## CdZnSSe (P3m1), uniaxial [0001] strain of -1.2%
DFT (LDA) results
mean strain normal to the load axis: 0.360 %

## Mg2CdZnO4 (Pm)
DFT-PBEsol results
V/N: 13 A^3/atom

## ordered W0.5Mo0.5O3 (P4/mmm)
DFT-r2SCAN results
remark: doubtful: it includes the strain energy of another functional's geometry
heat of formation: -2.1 eV per atom

## In2Ga3Al3N8 (Pm)
WC results
remark: doubtful: it includes the strain energy of another functional's geometry
heat of formation: -0.7 eV per atom

## YSc2Ga2N5 (R-3m), on the lattice of YSc2In2N5
DFT-PBEsol results
remark: without LO-TO splitting
highest-frequency Γ mode without LO–TO splitting: 559 1/cm

## YGaAlN3 (I4mm)
DFT-PBEsol results
theoretical VBM–CBM gap: 0.8 eV

## InAu2Sb3 (P3m1)
PET-OMAD-S (machine-learned potential) results
remark: without LO-TO splitting
highest-frequency Γ mode without LO–TO splitting: 168 1/cm

## MgZnIn4O8 (F-43m)
MACE-MPA-0 (machine-learned potential) results
V/N: 13 A^3/atom

## tetragonal BaTiO3 (P4mm), -1% uniaxial strain along [100]
SevenNet-l3i5 (machine-learned potential) results
strain-induced change in total energy: 0.751 meV atom⁻¹
axial stress under uniaxial loading (tensile positive): -1.767 GPa

## Al5InSb6 (P31m)
DFT-PBEsol results
heat of formation: -0.1 eV per atom

## TaMoCo6 (P-6m2)
DFT-PBEsol results
density of states within about 0.2 eV of the Fermi energy: 0.965 states/eV per atom

## Ga2S2Te (I4_1md), (001) biaxial strain, ε = +1.6%
DFT-PBEsol results
strain-induced change in total energy: 2.191 meV atom⁻¹
mean biaxial stress (tension positive): 0.977 GPa